Computed values

r2SCAN gives Ni$_3$CoTi$_4$Si$_4$ (Pm, monoclinic) a min. Ti–1NN distance of 2.565 Å and a maximum first-shell Ti–neighbour separation r$_{max}$ of 2.901 Å.

mBEEF gives IrAgCu2Ga4 (P3m1) (on the lattice of IrAgCu2Al4) a DOS within ~0.2 eV of E$_F$ of 0.215 states/eV per atom.

r2SCAN gives Mg$_2$Cd$_3$Te$_5$ (R3m, rhombohedral) a CBM effective mass of 0.13 m₀.

r2SCAN gives Ba2ZrS2Te2 (I4/mmm) (-1.5% uniaxial strain along [001]) a cell volume per atom of 31.6 Å³ per atom.

HSE06 predicts that PbRuO3 (Pnma) (at 4 GPa) (remark: doubtful: the cell isn't fully relaxed) has a net spin moment of 0.40 Bohr magnetons per atom.

PET-OMat-S (machine-learned potential) predicts that InAuPdZr (F$\bar{4}$3m, cubic) has a formation energy of -0.58 eV atom⁻¹.

mBJ predicts that CaSe$_2$ (C2/c, monoclinic) has a hole effective mass (harmonic mean over directions) of 0.957 m₀.

WC predicts that AlInV$_4$C$_2$ (P$\bar{6}$m2, hexagonal) (remark: doubtful: it includes the strain energy of another functional's geometry) has a formation energy of -0.48 eV atom⁻¹.

rMS-RPBEl gives SnV$_3$O$_8$ (P2, monoclinic) a reflectance R at λ = 589 nm of 15.73 %, a refractive index at a wavelength of 589 nm of 2.306, an Im(ñ) at 589 nm of 0.126, a refractive index at a wavelength of 193 nm of 2.157 and an Im(ñ) at 193 nm of 1.378.

PBEsol gives ZnBaGe$_2$O$_6$ (R$\bar{3}$, rhombohedral) (remark: doubtful) a hole effective mass (harmonic mean over directions) of 1.942 m₀.

vdW-DF-C09 gives Ta$_3$NaRb$_2$S$_9$ (P$\bar{3}$m1, trigonal) (remark: doubtful: it includes the strain energy of another functional's geometry) a formation energy of -1.28 eV atom⁻¹.

r2SCAN gives RhPdBaGe$_2$ (F222, orthorhombic) (at 1.5 gigapascals) a cell volume per atom of 21.4 Å³ per atom.